First-principles data

Within PBEsol0, a molybdenum dopant on a strontium site (Mo_{Sr}) in strontium dialuminate in C2/c (on 1 of 4 sublattice sites) is found to have a calculated largest energy gap near the Fermi level of 3.949 eV, a calculated energy of the lowest unoccupied state relative to the highest occupied state of 3.949 eV, a net spin magnetisation per cell of 4 μB and a maximum local spin moment of 2.574 μB. In experiments on SrAl4O7 (C2/c), the optical gap is 5.11 eV (powder, doped with 15% Dy3+, combustion synthesis, UV absorption).
LaY2In in I-4m2 was studied in MACE-MPA-0 (machine-learned potential), where its lowest optical phonon frequency at Γ (imaginary shown as negative) equals 60.25 cm^-1.
Within PBEsol, Ru2Pt3 in R-3m (remark: without LO-TO splitting) is found to have a top zone-centre optical mode of 270 cm^-1.
Within r2SCAN, Co2PtNiCu4 in P3m1 is found to have a calculated VBM–CBM gap of 0.00 eV.
A (110) slab of CaPtH4 in Immm (12.0 Å slab) was studied in r²SCAN+rVV10+SOC, where its EA equals 3.76 eV.
Cu2InAlSe4 in I-42m was studied in vdW-DF-cx (remark: doubtful: it includes the strain energy of another functional's geometry), where its E_form equals -0.48 eV/atom.
Within r2SCAN, Sr5Ca2 in C2/m is found to have a D(E) averaged from about 0.4 eV below to about 0.4 eV above E_F of 1.173 states/eV per atom.
Within PBEsol, a (001)-oriented film of BaNiSi (approximately 8 Å thick, indexed in the ordered unit cell, with Ge on the outermost Si sites) is found to have an avg. NN distance r_NN of 2.546 Å, a vertical distance between the top and bottom atoms of 6.454 Å and a nearest-neighbour separation between a substitutional atom and the host film of 2.255 Å.
Within HSE06, a cadmium dopant on an indium site (Cd_{In}) (12-fold site) in HfCoIn5 in P4/mmm (on 1 of 20 sublattice sites) is found to have a D(E) averaged from about 0.4 eV below to about 0.4 eV above E_F of 0.333 states/eV per atom.
Within HSE06, a (110) slab of Mn4FeAl5 in P4/mmm (7.9 Å slab) (remark: doubtful: it includes the strain energy of another functional's geometry) is found to have a specific surface energy of 1.23 J/m^2.
Within SCAN+rVV10, MgZn2Al3Sb3Te3 in Cm (remark: doubtful) is found to have a conduction-band effective mass of 0.26 mₑ.
Within PET-OMat-S (machine-learned potential), a (100) slab of BaMn2Ge2 in I4/mmm (8.1 Å slab) is found to have a specific surface energy of 0.83 J/m^2.
A (10-10) slab of CaAg2Ga in R-3m (7.8 Å slab) was studied in r²SCAN+D3(BJ), where its E_vac − E_F equals 3.65 eV.
A nitrogen dopant on a carbon site (N_{C}) in Ge2Si5C in Amm2 (on 1 of 4 sublattice sites) was studied in PBEsol, where its D(E) averaged from about 0.4 eV below to about 0.4 eV above E_F equals 0.183 states/eV per atom.
A fluorine dopant on a boron site (F_{B}) in aluminum diboride in P6/mmm (on 1 of 36 sublattice sites) was studied in SevenNet-l3i5 (machine-learned potential), where its substitution energy equals -0.28 eV.
A (11-20) slab of Cs4HgP2 in R-3m (12.2 Å slab) was studied in HSE06, where its EA equals 1.45 eV.
Within TM, VCr2Mn3 in P4/mmm (remark: doubtful: the cells may be in different spin or electronic states, so their differences needn't come from the stated change) is found to have a D(E) averaged from about 0.4 eV below to about 0.4 eV above E_F of 1.259 states/eV per atom.
Within vdW-DF-C09, a zinc dopant on an indium site (Zn_{In}) in chalcopyrite InGaSb2 (on 1 of 8 sublattice sites) is found to have a calculated energy of the lowest unoccupied state relative to the highest occupied state of 0.000 eV.
Within PBEsol, the (100) surface of AlBiO4 in Cmmm (9.7 Å film) is found to have an E_vac − E_F of 6.96 eV.
A two-dimensional (2D) nanosheet of cobalt(II) selenide in R-3m (4L) was studied in HSE06, where its D(E) averaged from about 0.2 eV below to about 0.2 eV above E_F equals 0.566 states/eV per atom.
Within BEEF-vdW, Co2PtNi6 in C2/m (remark: doubtful: it includes the strain energy of another functional's geometry) is found to have an E_form of 0.01 eV/atom.
Within revTPSS, a tellurium dopant on a chlorine site (Te_{Cl}) in sodium chloride in Immm (biaxial ε_∥ = +0.75% on (110), doping level 1/16) (remark: doubtful: it includes the strain energy of another functional's geometry) is found to have a substitution energy of 3.86 eV.
A nickel dopant on a platinum site (Ni_{Pt}) in Ba2PtZn2 in C2/m (on 1 of 6 sublattice sites) was studied in N12, where its D(E) averaged from about 0.4 eV below to about 0.4 eV above E_F equals 0.658 states/eV per atom.
A (101) slab of CaLa4Y in P4/mmm (10.7 Å slab) was studied in PBEsol, where its E_vac − E_F equals 2.96 eV.